Calculated properties

1. hydroxylated β-Ga2O3(010), with 5.8 terminal OH and 5.8 bridging OH per nm², reaction OH* + EtSH → SEt* + H2O (surface group's replacement), 1.37 nm² cell: RPBE//r²SCAN+rVV10 (remark: not checked against measurements) adsorption energy before reaction (negative if bound) 0.35 eV, overall reaction energy, from separated reactants to separated products 0.06 eV, reaction energy ΔE, separated reactants → separated products, at the most favorable site found 0.14 eV, E(adsorbed products) − E(separated reactants), before desorption 0.27 eV, energy needed to release the adsorbed product into the gas phase -0.21 eV
2. a-HfO$_2$ slab with 6.7 surface OH per nm², reaction [C5H13O2Si]* + Hf(MeCp)2Me(OMe) → Me* + [C5H13O2Si]Hf(MeCp)2(OMe)* (Hf(MeCp)2Me(OMe) = methoxo(methyl)bis(methylcyclopentadienyl)hafnium) at a full inhibitor layer of trimethoxy(propyl)silane (bound by Si(nPr)(OMe)3 + H* → SiC5H13O2* + CH4O; 2.5 per nm²), 1.19 nm² cell, gas at 10 Pa: transition-state theory on r²SCAN+rVV10 (remark: not checked against measurements; from a constrained structure, not a true saddle; one patch of a glass that a learned potential made; with estimated vibrations) Arrhenius activation energy of the reaction from the adsorbed state at 250 °C 3.26 eV, log10(ν / s⁻¹) of the reaction out of the adsorbed state at 250 °C 10.8, log10 of the first-order rate constant for reaction of the adsorbed species, in s⁻¹, at 250 °C -20.6, log10 of the reaction probability at 250 °C -32.4
3. β-Si$_3$N$_4$, interstitial Ta atom (Ta$_{\mathrm{i}}$), in its lowest form at each charge: DD-r²SCAN (remark: the supercell may bias an open shell's anisotropy; not checked against measurements) P$_{min}$ (q = +1, E$_F$ at VBM), lowest principal value of the elastic dipole tensor P$_{ij}$ (P > 0 for expansion) 1.0 eV, P$_2$ (principal elastic dipole components ordered P$_1$ ≤ P$_2$ ≤ P$_3$, positive = expansive), q = +1, E$_F$ = E$_{VBM}$ 8.1 eV, largest principal elastic dipole component, q = +1, Fermi level referenced to and set at the VBM (positive sign for lattice dilation) 10.3 eV
4. tetragonal CuNb$_4$Si (P4/mcc), r2SCAN structure: r²SCAN + spin-orbit coupling + Boltzmann transport with a constant mean free path (remark: not checked against measurements) orbital magnetoresistance with the field perpendicular to the current (three-axis average, field × mean free path = 100 T nm) 3.2 %, orbital magnetoresistance with the field perpendicular to the current (three-axis average, field × mean free path = 1000 T nm) 60 %, relative resistivity change from orbital motion in a longitudinal magnetic field, averaged over three axes at Bℓ = 100 T nm 1.1 %, relative resistivity change from orbital motion in a longitudinal magnetic field, averaged over three axes at Bℓ = 1000 T nm 17 %
5. YIr2Si2 (I4/mmm), r2SCAN structure: LAK + Boltzmann transport with a constant mean free path (remark: not checked against measurements) orbital magnetoresistance with the field perpendicular to the current (three-axis average, field × mean free path = 100 T nm) 0.42 %, orbital magnetoresistance with the field perpendicular to the current (three-axis average, field × mean free path = 1000 T nm) 16 %, relative resistivity change from orbital motion in a longitudinal magnetic field, averaged over three axes at Bℓ = 100 T nm 0.25 %, relative resistivity change from orbital motion in a longitudinal magnetic field, averaged over three axes at Bℓ = 1000 T nm 11 %
6. H$_2$O* decomposition to OH* + H* over Ru(0001) in the presence of coadsorbed ethylcyclopentadienyl (EtCp) at 1.9 nm⁻², 1.59 nm² cell: r²SCAN+rVV10//rev-vdW-DF2 (remark: not checked against measurements) energy change of the surface reaction, each species adsorbed on its own -0.63 eV
7. the gas-phase dissociative ionization e⁻ + AlCl3(CO) → AlCl3 + CO⁺ + 2 e⁻: ωB97M-V//ωB97X-D3(BJ) (remark: not checked against measurements) reaction threshold energy from thermochemistry at 0 K 14.67 eV
8. a-InGaZnO$_4$, O atom (bonded to 1 In and 2 Zn; 3.52 Å from the defect) at interstitial H (charge -1; as a hydroxyl; nearest metals Zn at 2.2 Å, Zn at 2.3 Å, Ga at 2.4 Å, In at 2.7 Å and In at 3.0 Å): HSE06 on r²SCAN geometries (remark: such values missed their lab check; a learned potential made the glass; it may ionize in a larger cell; metals trap two of the electrons, and in HSE06 such forms are almost never as stable as charge +1; includes a lasting rearrangement of the glass) C_Q(¹⁷O) 4.87 MHz
9. the reaction HCN* → CH* + N* on Co(0001): optB88-vdW//rev-vdW-DF2 (remark: not checked against measurements) energy change of the surface reaction, each species adsorbed on its own -0.06 eV
10. (3 NH$_2$ + 1 NH$_3$) per 4 top Al atoms on AlN(0001), reaction Ru(PhEt)(Et-chd) → Ru(PhEt)* + Et-chd (Ru(PhEt)(Et-chd) = (1-ethyl-1,4-cyclohexadiene)(ethylbenzene)ruthenium), 1.00 nm² cell: optB88-vdW//r²SCAN+rVV10 (remark: r2SCAN+rVV10 missed its lab check on barriers; a lower path may exist; from a constrained structure, not a true saddle; the polar slab has an unscreened field) TS energy relative to separated reactants 0.95 eV
11. a-SiO$_2$ slab with 4.1 surface OH per nm², reaction O-H* + Si(nPr)Cl3 → O-Si(nPr)Cl2* + HCl (Si(nPr)Cl3 = trichloro(propyl)silane), 1.45 nm² cell: r²SCAN+rVV10 (remark: one patch of a glass that a learned potential made; the slab has a lower form) Si-O distance of the bond formed in the reaction, in the product geometry 1.62 Å
12. the reaction AlF2I* → AlF2* + I* on Al-terminated Al3Ta(110): r²SCAN+rVV10//rev-vdW-DF2 (remark: the same calculation in rev-vdW-DF2 missed its lab check) barrier height from the adsorbed reactant to the transition state 0.66 eV, apparent activation energy relative to the gas-phase reactant -2.13 eV
13. cubic GaP (F$\bar{4}$3m), boron on a gallium site at an antiphase domain boundary lying on (110), after sliding sideways from the ideal structure, charge 0, relative to its site in the bulk: r²SCAN (VASP) (remark: not checked against measurements; the reference site may not be converged) site energy ΔE with a coordination shell of 3 P and 1 Ga, 0.9 Å from the central plane of the planar defect -0.201 eV, segregation energy at a site with 4 phosphorus neighbours, 2.9 Å from the fault centre 0.160 eV, segregation energy at a site with 4 phosphorus neighbours, 4.9 Å from the fault centre -0.065 eV, segregation energy at a site with 4 phosphorus neighbours, 6.8 Å from the fault centre 0.097 eV
14. AsH$_3$ on TiN(111) with the next N layer replaced by a full layer of O, coverage 1.08 per nm², intact: r²SCAN+rVV10 (remark: an idealized termination) deformation energy of the surface 0.00 eV, E$_{def}$(adsorbate) 0.00 eV, interaction energy of the deformed adsorbate and surface -0.21 eV, nonlocal dispersion contribution to the adsorption energy -0.15 eV, change in zero-point vibrational energy on adsorption 0.02 eV, maximum adsorbate vibrational wavenumber (harmonic approximation) 2197 cm-1
15. (2×1) Si(100) with one hydrogen atom chemisorbed on each atom of the surface dimers, etch step (*Si)2(*SiH)SiH + HCl(g) → (*Si)2SiHCl + *SiH2 (HCl breaking the Si-Si dimer bond; biaxially strained by -2%), 1.14 nm² cell: transition-state theory on HSE06-D3(BJ)//r²SCAN+rVV10 with a ωB97M-V cluster correction (remark: r2SCAN+rVV10 missed its lab check on barriers) common logarithm of the rate in s⁻¹ per empty site for crossing the barrier from the gas at 1 Torr and 25 °C -20.2, common logarithm of the rate in s⁻¹ per empty site for crossing the barrier from the gas at 1 Torr and 250 °C -10.2, common logarithm of the rate in s⁻¹ per empty site for crossing the barrier from the gas at 1 Torr and 600 °C -4.7, log₁₀[k(25 °C)/s⁻¹] for reaction from the adsorbed complex -13.6
16. SiO2 on Si3N4, mean line of the regular O atoms inside the amorphous SiO2 in a stack: HSE06 ΔSCF (remark: one small model of the interface) O 1s photoelectron binding energy E$_b$ (from the a-Si$_3$N$_4$ valence-band top, scale anchored to one experimental line) 530.97 eV